First-principles data

PBEsol gives Cu diffusion along the (11-21)[1-100] symmetric tilt grain boundary in hcp Ru (remark: the same calculation in r2SCAN missed its lab check) an Em of the Cu–vacancy complex on Ru sites, ∥ [1-100] of 1.44 eV and an Em of the Cu–vacancy complex on Ru sites, ∥ [11-2-6] of 1.44 eV.